DFT results

1. reaction iPr-amd* → CH3CH(CH3)NCCH3* + CH3CH(CH3)N* on Al-terminated NiAl(100), iPr-amd: N,N'-diisopropylacetamidinate: harmonic transition-state theory on rev-vdW-DF2 (remark: this method missed its lab check on barriers) log₁₀ of the forward rate constant k<sub>f</sub> (s⁻¹) at 200 °C 11.0, log₁₀ of the forward rate constant k<sub>f</sub> (s⁻¹) at 300 °C 11.2, log₁₀ of the forward rate constant k<sub>f</sub> (s⁻¹) at 400 °C 11.4, log10 of the backward rate constant in site⁻¹ s⁻¹ at 300 °C and unit coverages 4.9
2. the reaction Rh(hfac)(CO)2* → Rh(hfac)(CO)* + CO* on Rh(111) precovered with 7.6 H per nm², 1.57 nm² cell, hfac: hexafluoroacetylacetonate: harmonic transition-state theory on rev-vdW-DF2 (remark: this method missed its lab check on clean surfaces' barriers; the barrier may be too high, as the path starts above the reactants' lowest state; may be too fast, as any rise to the separated fragments isn't counted) log₁₀ of the forward rate constant k<sub>f</sub> (s⁻¹) at 200 °C 9.7, log₁₀ of the forward rate constant k<sub>f</sub> (s⁻¹) at 300 °C 10.2, log₁₀ of the forward rate constant k<sub>f</sub> (s⁻¹) at 400 °C 10.5, log10 of the reactive sticking coefficient at 300 °C, neglecting site blocking by the layer 0.0
3. reaction IrCp(CO)2* → IrCp(CO)* + CO* on Ir(100): harmonic transition-state theory on optB88-vdW//rev-vdW-DF2 (remark: the same calculation in rev-vdW-DF2 missed its lab check on barriers; an adsorbate's ring lies on the surface, and has nearly left its metal; it probably has a faster way to split; no saddle, as the path falls straight to the products) log₁₀ of the forward rate constant k<sub>f</sub> (s⁻¹) at 200 °C 11.8, log₁₀ of the forward rate constant k<sub>f</sub> (s⁻¹) at 300 °C 11.9, log₁₀ of the forward rate constant k<sub>f</sub> (s⁻¹) at 400 °C 12.1, log10 of the backward rate constant in site⁻¹ s⁻¹ at 300 °C and unit coverages 7.4
4. Hf(NH)I<sub>3</sub>(a) → HfI<sub>3</sub>(a) + NH(a), HfN(100), Hf/N termination: harmonic transition-state theory on rev-vdW-DF2 (remark: this method missed its lab check on barriers; no saddle was found on the path) log₁₀ of the forward rate constant k<sub>f</sub> (s⁻¹) at 200 °C -13.3, log₁₀ of the forward rate constant k<sub>f</sub> (s⁻¹) at 300 °C -8.5, log₁₀ of the forward rate constant k<sub>f</sub> (s⁻¹) at 400 °C -5.1, log10 of the backward rate constant in site⁻¹ s⁻¹ at 300 °C and unit coverages 10.5